Calculated properties

trigonal Zn3SSeTe [P3m1, trigonal]
functional: PBEsol
lattice parameter a: 4.028 Å
c: 9.870 Å
ρ: 5.206 g/cc
mean NN distance: 2.410 Å
shortest Te–neighbor distance in the first coordination shell: 2.550 Å
distance from tellurium to the furthest atom in its first coordination sphere: 2.622 Å

monoclinic CdMnSe2 [Pm, monoclinic]
functional: PBEsol
electron effective mass m*: 0.15 m0

In3Ga2Al3P8 [Cm], +0.75% biaxial strain in the (001) plane
functional: PBEsol
remark: doubtful
electron effective mass m*: 0.42 m0

cubic Mg3ZnS4 [Pm-3m, cubic]
functional: r²SCAN
V/N: 17 Å³/atom

cubic TiTaFe2 [Fm-3m, cubic]
functional: EAM (force field)
V/N: 14 Å³/atom

trigonal Mg3Zn5S7Se [P3m1, trigonal]
functional: LAK
remark: doubtful: it includes the strain energy of another functional's geometry
ΔH_f: -1.3 eV per atom

rock-salt strontium monoselenide
functional: HSE06@PBE
calculated energy gap: 3.2 eV
experimental value: optical gap = 3.73 eV (NaCl type, 300 K, absorption edge)

tetragonal Pb3SSe2 [I4/mmm, tetragonal]
functional: WC
remark: doubtful: it includes the strain energy of another functional's geometry
ΔH_f: -0.5 eV per atom

orthorhombic Hf3TiO8 [C222, orthorhombic]
functional: PBEsol
calculated energy gap: 3.0 eV

monoclinic LiGaSiO4 [C2/m, monoclinic]
functional: LAK
reciprocal of the direction-averaged inverse hole effective mass: 1.695 m0

hexagonal WMoO4 [P-6m2, hexagonal]
functional: r²SCAN+rVV10
calculated minimum direct energy gap: 1.464 eV

orthorhombic Cd3F2Br2Cl2 [Fmmm, orthorhombic], uniaxially strained by +1% along [001]
functional: PBE
electron effective mass m*: 0.31 m0

rhombohedral GeSi6C7 [R3m, rhombohedral]
functional: SevenNet-0 (machine-learned potential)
bulk modulus B: 201 GPa

bismuth telluride chloride, two-dimensional structure, uniaxial strain of -0.8% parallel to the shortest primitive vector
functional: HSE06+D3(BJ)
remark: doubtful
CBM depth below vacuum: 3.8 eV

orthorhombic RuFe5Pt2 [Cmmm, orthorhombic], applied [100]–[010] shear of +0.75%
functional: revPBE
magnetic moment: 1.8 Bohr magnetons per atom

hcp elemental iron [P63/mmc, hexagonal], +1% biaxial strain parallel to (0001)
functional: PET-MAD-S 1.6 (machine-learned potential)
lowest optical phonon frequency at Γ (imaginary shown as negative): 245.0 cm⁻¹

orthorhombic Li4MoCrO8 [Amm2, orthorhombic], uniaxially strained by -1.6% along [010]
functional: PBEsol
reciprocal of the direction-averaged inverse hole effective mass: 2.063 m0
elastic strain energy: 0.861 meV atom⁻¹
uniaxial tensile stress (negative in compression): -1.244 GPa

hexagonal ScMg2Se3F [P-6m2, hexagonal], -3% biaxial strain parallel to (0001)
functional: PBEsol
V/N: 17 Å³/atom

trigonal Cd2STe [P3m1, trigonal]
functional: PET-OMAD-S+D3(BJ) (machine-learned potential)
V/N: 28 Å³/atom

rhombohedral Pd3Bi2Se2 [R-3m, rhombohedral]
functional: PBEsol
ρ: 10.18 g/cc
mean NN distance: 2.601 Å
lattice parameter a: 5.956 Å
c: 14.26 Å
mean distance between the selenium site and the 3 closest atoms: 2.459 Å

trigonal In4Se3S [P3m1, trigonal]
functional: PBEsol+D3
calculated minimum direct energy gap: 0.275 eV

MgSb2 [Amm2]
functional: PBEsol
V/N: 26 Å³/atom

cubic perovskite cesium strontium trifluoride
functional: PBE
electron effective mass m*: 0.46 m0

trigonal TaNb2C3 [P-3m1, trigonal]
functional: PBE
density of states within about 0.2 eV of the Fermi energy: 0.343 states/eV per atom

monoclinic Ta2Mo2S5Se3 [Pm, monoclinic]
functional: rSCAN
remark: doubtful: it includes the strain energy of another functional's geometry
ΔH_f: -1.0 eV per atom

Zr3S2Se4, two-dimensional structure, keeping the Sn3S2Se4 lattice
functional: PBEsol
remark: doubtful
E_vac − E_VBM: 5.9 eV

hexagonal AgIn [P-6m2, hexagonal], +2.25% strain along [11-20], no Poisson relaxation
functional: r²SCAN
density of states within about 0.2 eV of the Fermi energy: 0.288 states/eV per atom
mean Fermi speed: 11.56 10⁵ m/s
elastic strain energy: 3.067 meV atom⁻¹
uniaxial tensile stress (negative in compression): 1.820 GPa

trigonal GeSi3C4 [P3m1, trigonal], +1.5% equibiaxial strain in (0001), other strain components zero
functional: PBEsol
calculated energy gap: 1.9 eV

hexagonal La7Ni3 [P63mc, hexagonal], +2% biaxial strain parallel to (10-10)
functional: MACE-MPA-0 (machine-learned potential)
elastic strain energy: 3.531 meV atom⁻¹
average in-plane stress (σ_xx + σ_yy)/2 (tensile > 0): 0.982 GPa

trigonal In4Ga4SSe7 [P3m1, trigonal], pressure: 2 GPa
functional: PBE+D3
calculated minimum direct energy gap: 0.480 eV

orthorhombic Mn2Fe3Ni7 [Fmmm, orthorhombic], +0.5% biaxial strain parallel to (001)
functional: r²SCAN
magnetic moment: 1.7 Bohr magnetons per atom

orthorhombic RbNbSe3 [Amm2, orthorhombic]
functional: SevenNet-l3i5 (machine-learned potential)
bulk modulus B: 44 GPa